hexagonal ZrO (P-62m), at 300 K | r²SCAN (remark: metallic, and in good metals electrons carry most of the heat; the lattice part leaves out scattering by electrons, so may be too high) | lattice component of thermal conductivity (κ_l): 36 W m⁻¹ K⁻¹ | monoisotopic lattice thermal conductivity: 41 W m⁻¹ K⁻¹ | lattice thermal conductivity at a crystallite size of 100 nm: 19 W m⁻¹ K⁻¹ | lattice thermal diffusivity (D_lat): 14 mm²/s | ρc_v: 2.58 MJ/(m³ K) | C_v-weighted anharmonic phonon linewidth as % of frequency: 0.39
tetragonal ZrP2S6 (#84), calculated at 600 K | r²SCAN | κ_ph ∥ a: 1.0 W m⁻¹ K⁻¹ | lattice thermal conductivity along the b axis: 1.0 W m⁻¹ K⁻¹ | c-axis lattice thermal conductivity: 1.0 W m⁻¹ K⁻¹
monoclinic NdCrOSe2 (#12), calculated at 600 K | r²SCAN | lattice component of thermal conductivity (κ_l): 3.2 W m⁻¹ K⁻¹ | monoisotopic lattice thermal conductivity: 3.2 W m⁻¹ K⁻¹ | lattice thermal conductivity at a crystallite size of 100 nm: 2.6 W m⁻¹ K⁻¹ | lattice thermal diffusivity (D_lat): 1.5 mm²/s | ρc_v: 2.17 MJ/(m³ K) | C_v-weighted anharmonic phonon linewidth as % of frequency: 2.0
monoclinic Ba2Cu(PO4)2 (#12), calculated at 600 K | r²SCAN | κ_ph ∥ a: 1.6 W m⁻¹ K⁻¹ | lattice thermal conductivity along the b axis: 1.9 W m⁻¹ K⁻¹ | c-axis lattice thermal conductivity: 1.3 W m⁻¹ K⁻¹
orthorhombic Ba2BiInSe5 (#36), calculated at 300 K | r2SCAN+rVV10 | κ_ph ∥ a: 2.1 W m⁻¹ K⁻¹ | lattice thermal conductivity along the b axis: 0.72 W m⁻¹ K⁻¹ | c-axis lattice thermal conductivity: 0.87 W m⁻¹ K⁻¹
tetragonal BaSrTe2 (#123), calculated at 600 K | r2SCAN+rVV10 | lattice component of thermal conductivity (κ_l): 2.9 W m⁻¹ K⁻¹ | monoisotopic lattice thermal conductivity: 2.9 W m⁻¹ K⁻¹ | lattice thermal conductivity at a crystallite size of 100 nm: 2.2 W m⁻¹ K⁻¹ | lattice thermal diffusivity (D_lat): 2.8 mm²/s | ρc_v: 1.02 MJ/(m³ K) | C_v-weighted anharmonic phonon linewidth as % of frequency: 3.3
tetragonal Nb2Co2GaSb (#122), calculated at 300 K | r²SCAN | lattice component of thermal conductivity (κ_l): 19 W m⁻¹ K⁻¹ | monoisotopic lattice thermal conductivity: 19 W m⁻¹ K⁻¹ | lattice thermal conductivity at a crystallite size of 100 nm: 11 W m⁻¹ K⁻¹ | lattice thermal diffusivity (D_lat): 8.0 mm²/s | ρc_v: 2.33 MJ/(m³ K) | C_v-weighted anharmonic phonon linewidth as % of frequency: 0.49
Mg3RuO6 (R-3), at 300 K | r²SCAN (remark: metallic, and in good metals electrons carry most of the heat; the lattice part leaves out scattering by electrons, so may be too high) | lattice component of thermal conductivity (κ_l): 3.3 W m⁻¹ K⁻¹ | monoisotopic lattice thermal conductivity: 3.3 W m⁻¹ K⁻¹ | lattice thermal conductivity at a crystallite size of 100 nm: 2.7 W m⁻¹ K⁻¹ | lattice thermal diffusivity (D_lat): 1.1 mm²/s | ρc_v: 2.95 MJ/(m³ K) | C_v-weighted anharmonic phonon linewidth as % of frequency: 3.9
orthorhombic K2CuTaSe4 (#70), calculated at 300 K | r2SCAN+rVV10 | κ_ph ∥ a: 1.1 W m⁻¹ K⁻¹ | lattice thermal conductivity along the b axis: 0.50 W m⁻¹ K⁻¹ | c-axis lattice thermal conductivity: 0.34 W m⁻¹ K⁻¹
monoclinic BaTeSe (#9), calculated at 300 K | r2SCAN+rVV10 | lattice component of thermal conductivity (κ_l): 0.72 W m⁻¹ K⁻¹ | monoisotopic lattice thermal conductivity: 0.72 W m⁻¹ K⁻¹ | lattice thermal conductivity at a crystallite size of 100 nm: 0.58 W m⁻¹ K⁻¹ | lattice thermal diffusivity (D_lat): 0.65 mm²/s | ρc_v: 1.10 MJ/(m³ K) | C_v-weighted anharmonic phonon linewidth as % of frequency: 5.7
Ta2N (P-31m), at 600 K | r²SCAN (remark: metallic, and in good metals electrons carry most of the heat; by r2SCAN, their part is 25 W/(m K) at 300 K; the lattice part leaves out scattering by electrons, so may be too high) | lattice component of thermal conductivity (κ_l): 16 W m⁻¹ K⁻¹ | monoisotopic lattice thermal conductivity: 16 W m⁻¹ K⁻¹ | lattice thermal conductivity at a crystallite size of 100 nm: 11 W m⁻¹ K⁻¹ | lattice thermal diffusivity (D_lat): 5.6 mm²/s | ρc_v: 2.94 MJ/(m³ K) | C_v-weighted anharmonic phonon linewidth as % of frequency: 0.43
NiPtF6 (P-31c), at 600 K | r2SCAN+U | lattice component of thermal conductivity (κ_l): 3.9 W m⁻¹ K⁻¹ | monoisotopic lattice thermal conductivity: 4.0 W m⁻¹ K⁻¹ | lattice thermal conductivity at a crystallite size of 100 nm: 3.2 W m⁻¹ K⁻¹ | lattice thermal diffusivity (D_lat): 1.2 mm²/s | ρc_v: 3.33 MJ/(m³ K) | C_v-weighted anharmonic phonon linewidth as % of frequency: 4.4